Simulation summary

chalcopyrite CdSnAs2 [I-42d] by r2SCAN+rVV10 => G-modulus 25 GPa, modulus of elasticity 66 GPa; vs expt.: Young's modulus 75.3 GPa
Ni9Fe2Sb [P-3m1] by r2SCAN => G-modulus 90 GPa, modulus of elasticity 234 GPa
Fe2P-type Pt2Ge by r2SCAN => G-modulus 33 GPa, modulus of elasticity 94 GPa
KGe2N3 [Cmc21] by r2SCAN => G-modulus 88 GPa, modulus of elasticity 223 GPa
V4GaS8 [F-43m] by r2SCAN => G-modulus 51 GPa, modulus of elasticity 126 GPa
InGd3O6 [R-3] by r2SCAN+rVV10 => G-modulus 55 GPa, modulus of elasticity 146 GPa
Au2O(SeO3)2 [Pba2] by r2SCAN+rVV10 => G-modulus 17 GPa, modulus of elasticity 46 GPa
WSi [P4/nmm] by r2SCAN => G-modulus 182 GPa, modulus of elasticity 442 GPa
Zn2SrSb2 [P-3m1] by r2SCAN+rVV10 => G-modulus 17 GPa, modulus of elasticity 47 GPa
Sb2Te2S [R-3m] by r2SCAN+D4 => G-modulus 18 GPa, modulus of elasticity 45 GPa
thorium hexaboride (ThB6) [Pm-3m] by r2SCAN => G-modulus 131 GPa, modulus of elasticity 323 GPa
GaCo8Fe4Si3 [R-3m] by r2SCAN => G-modulus 119 GPa, modulus of elasticity 305 GPa
CdZn4Se5 [I-4] by r2SCAN => G-modulus 26 GPa, modulus of elasticity 69 GPa
double perovskite calcium orthotellurate by r2SCAN => G-modulus 69 GPa, modulus of elasticity 175 GPa
rhombohedral MoLu6O12 [R-3] by r2SCAN => G-modulus 72 GPa, modulus of elasticity 189 GPa
Ga2Rh2Ba [I4/mmm] by r2SCAN => G-modulus 37 GPa, modulus of elasticity 91 GPa